DFT results

When an Al atom (bonded to 3 Cl, and to O of the surface) of intact adsorbed AlCl3 on amorphous Si2N2O with 1.7 NH2, 3.4 OH and 3.4 NH per nm² (coverage 0.85 per nm²) is calculated with r2SCAN ΔSCF on r2SCAN+rVV10 geometries (remark: not checked against measurements; one small patch, and a learned potential made the glass; the surface is metastable, as it has a lower form; a bond of the surface opens), the EB(Al 2p3/2) − EB(Al 2p3/2 of Al bonded to 3 Cl in gas-phase AlCl3) is -3.61 eV, the initial-state contribution to the Al 2p3/2 core-level shift relative to Al bonded to 3 Cl in gas-phase AlCl3 is -2.65 eV and the core-hole screening part of the Al 2p3/2 CLS relative to Al coordinated to 3 Cl in an isolated AlCl3 molecule is -0.96 eV.

When a hydrogen interstitial defect complexed with aluminum at the silicon position in 4H-CSi (P6_3mc) (quasi-cubic Si site, spin moment 1 μB in charge state -1 and 0 μB in charge state -2) is calculated with HISS + one-dimensional multiphonon theory with HSE06 coupling (remark: one charge is never the lowest (negative U); the pair isn't bound at some charges; from an extrapolated curve; other routes probably dominate; such values missed their lab check badly, and real capture can be far faster), the σp (direct multiphonon, 300 K, q = -2) is 2.7e-18 cm².